Computed values

the transition state in the aqueous cleavage of the Si-F bond of Si(SiH3)3-F (a cluster model of silicon after a halogen's etch) by acid hydrolysis with H3O⁺, no further explicit waters, etchant at 1 mol/L, direct path with no adduct; at this point: Si-O forms, Si-F breaks and H transfer / ωB97M-V/SMD//B3LYP-D4 / Si-F Wiberg bond order (bond to the leaving group) 0.14 / intrinsic atomic orbital charge on the central Si 0.35 e / intrinsic atomic orbital charge on the leaving F -0.50 e / Si-O Wiberg bond order (forming bond) 0.12
the second intermediate in the aqueous cleavage of the Si-F bond of Si(OH)F2-F by acid hydrolysis with H3O⁺, 3 further explicit waters, etchant at 1 mol/L, associative path; at this point: adduct / ωB97M-V/SMD//B3LYP-D4 / Si-F Wiberg bond order (bond to the leaving group) 0.52 / intrinsic atomic orbital charge on the central Si 2.03 e / intrinsic atomic orbital charge on the leaving F -0.65 e
second transition state in the aqueous cleavage of the Si-F bond of Si(SiH3)3-F (a cluster model of silicon after a halogen's etch) by HO2⁻ (keeping its O-O bond), 3 further explicit waters, etchant at 1 mol/L, associative path; at this point: Si-F breaks / ωB97M-V/SMD//B3LYP-D4 / Si-F Wiberg bond order (bond to the leaving group) 0.17 / intrinsic atomic orbital charge on the central Si 0.57 e / intrinsic atomic orbital charge on the leaving F -0.65 e
intermediate in the aqueous cleavage of the Si-F bond of Si(SiH3)3-F (a cluster model of silicon after a halogen's etch) by OH⁻, 4 further explicit waters, etchant at 1 mol/L, associative path; at this point: adduct / ωB97M-V/SMD//B3LYP-D4 / Si-F Wiberg bond order (bond to the leaving group) 0.34 / intrinsic atomic orbital charge on the central Si 0.78 e / intrinsic atomic orbital charge on the leaving F -0.65 e / Si-O Wiberg bond order (new bond) 0.68
the first intermediate in the aqueous cleavage of the Si-F bond of SiF3-F by H3PO4, 3 further explicit waters, etchant at 1 mol/L, associative path; at this point: adduct / ωB97M-V/SMD//B3LYP-D4 / Si-F Wiberg bond order (bond to the leaving group) 0.53 / intrinsic atomic orbital charge on the central Si 2.07 e / intrinsic atomic orbital charge on the leaving F -0.63 e / Si-O Wiberg bond order (new bond) 0.61
second transition state in the aqueous cleavage of the Si-F bond of Si(SiH3)3-F (a cluster model of silicon after a halogen's etch) by OH⁻, 2 further explicit waters, etchant at 1 mol/L, associative path; at this point: Si-F breaks / ωB97M-V/SMD//B3LYP-D4 / Si-F Wiberg bond order (bond to the leaving group) 0.18 / intrinsic atomic orbital charge on the central Si 0.63 e / intrinsic atomic orbital charge on the leaving F -0.71 e
second transition state in the aqueous cleavage of the Si-F bond of Si(OSiH3)(OH)2-F (a cluster model of fluorinated SiO2) by OH⁻, 3 further explicit waters, etchant at 1 mol/L, associative path; at this point: Si-F breaks / ωB97M-V/SMD//B3LYP-D4 / Si-F Wiberg bond order (bond to the leaving group) 0.23 / intrinsic atomic orbital charge on the central Si 1.90 e / intrinsic atomic orbital charge on the leaving F -0.66 e
first transition state in the aqueous cleavage of the Si-F bond of SiH(SiH3)2-F (a cluster model of silicon after a halogen's etch) by water, 3 further explicit waters, in pure water, associative path; at this point: Si-O forms and 2 H transfers / ωB97M-V/SMD//B3LYP-D4 / Si-F Wiberg bond order (bond to the leaving group) 0.33 / intrinsic atomic orbital charge on the central Si 0.73 e / intrinsic atomic orbital charge on the leaving F -0.67 e / Si-O Wiberg bond order (forming bond) 0.50
first transition state in the aqueous cleavage of the Si-F bond of Si(OH)3-F by water (helped by F⁻), 3 further explicit waters, etchant at 1 mol/L, associative path; at this point: Si-O forms / ωB97M-V/SMD//B3LYP-D4 / Si-F Wiberg bond order (bond to the leaving group) 0.54 / intrinsic atomic orbital charge on the central Si 1.94 e / intrinsic atomic orbital charge on the leaving F -0.64 e / Si-O Wiberg bond order (forming bond) 0.25
third transition state in the aqueous cleavage of the Si-F bond of Si(OSiH3)(OH)2-F (a cluster model of fluorinated SiO2) by water, 3 further explicit waters, in pure water, associative path; at this point: Si-F breaks / ωB97M-V/SMD//B3LYP-D4 / Si-F Wiberg bond order (bond to the leaving group) 0.18 / intrinsic atomic orbital charge on the central Si 1.93 e / intrinsic atomic orbital charge on the leaving F -0.63 e
second intermediate in the aqueous cleavage of the Si-F bond of Si(OSiH3)(OH)2-F (a cluster model of fluorinated SiO2) by acid hydrolysis with H3O⁺, 3 further explicit waters, etchant at 1 mol/L, associative path; at this point: adduct / ωB97M-V/SMD//B3LYP-D4 / Si-F Wiberg bond order (bond to the leaving group) 0.49 / intrinsic atomic orbital charge on the central Si 1.93 e / intrinsic atomic orbital charge on the leaving F -0.66 e
intermediate in the aqueous cleavage of the Si-F bond of Si(OSiH3)(OH)2-F (a cluster model of fluorinated SiO2) by OH⁻, 3 further explicit waters, etchant at 1 mol/L, associative path; at this point: adduct / ωB97M-V/SMD//B3LYP-D4 / Si-F Wiberg bond order (bond to the leaving group) 0.49 / intrinsic atomic orbital charge on the central Si 1.90 e / intrinsic atomic orbital charge on the leaving F -0.66 e
first transition state in the aqueous cleavage of the Si-F bond of Si(OSiH3)3-F (a cluster model of fluorinated SiO2) by water (helped by NH4⁺), 3 further explicit waters, etchant at 1 mol/L, associative path; at this point: Si-O forms / ωB97M-V/SMD//B3LYP-D4 / Si-F Wiberg bond order (bond to the leaving group) 0.56 / intrinsic atomic orbital charge on the central Si 1.95 e / intrinsic atomic orbital charge on the leaving F -0.61 e / Si-O Wiberg bond order (forming bond) 0.21
the third intermediate in the aqueous cleavage of the Si-F bond of SiF3-F by NH3, 3 further explicit waters, etchant at 1 mol/L, associative path; at this point: adduct / ωB97M-V/SMD//B3LYP-D4 / Si-F Wiberg bond order (bond to the leaving group) 0.52 / intrinsic atomic orbital charge on the central Si 1.99 e / intrinsic atomic orbital charge on the leaving F -0.60 e
first intermediate in the aqueous cleavage of the Si-F bond of Si(OSiH3)3-F (a cluster model of fluorinated SiO2) by water, 3 further explicit waters, in pure water, associative path; at this point: adduct / ωB97M-V/SMD//B3LYP-D4 / Si-F Wiberg bond order (bond to the leaving group) 0.48 / intrinsic atomic orbital charge on the central Si 1.91 e / intrinsic atomic orbital charge on the leaving F -0.61 e
first transition state in the aqueous cleavage of the Si-F bond of Si(OH)F2-F by acid hydrolysis with H3O⁺, 3 further explicit waters, etchant at 1 mol/L, associative path; at this point: Si-O forms / ωB97M-V/SMD//B3LYP-D4 / Si-F Wiberg bond order (bond to the leaving group) 0.63 / intrinsic atomic orbital charge on the central Si 2.07 e / intrinsic atomic orbital charge on the leaving F -0.58 e / Si-O Wiberg bond order (forming bond) 0.24